Computed values

According to TASK, near-interfacial V_O defect containing 2 added H atoms, a-La$_2$O$_3$ on a-HfO$_2$ (0.5 angstroms inside the HfO$_2$ (amorphous) from interface 1) (remark: one site in one model; includes a wider rearrangement of the stack; the same calculation in HSE06 missed its lab check) has a (+2/0) charge transition level above the a-La$_2$O$_3$ VBM of 2.43 eV.
According to DFT-HSE06, near-interfacial V_O in an amorphous La$_2$O$_3$/SiO$_2$ bilayer, both layers amorphous (at a depth of 1.8 Å in amorphous La$_2$O$_3$ from interface 1, 4-fold coordinated by La) (remark: one site in one model; a metastable level; the glass itself may hold the carrier; the defect moves or rebonds away from this site; a nearby site is lower; a lower state of another sort isn't counted; not converged with the cell's size; a lower structure may be missing; this method missed its lab check) has a (+2/+1) charge transition level above the a-La$_2$O$_3$ VBM of 4.52 eV, a CTL (+2/+1) depth below the a-La$_2$O$_3$ CBM of 0.20 eV, a (+2/+1) charge transition level above the a-SiO$_2$ VBM of 6.60 eV and a CTL (+2/+1) depth below the a-SiO$_2$ CBM of 0.87 eV.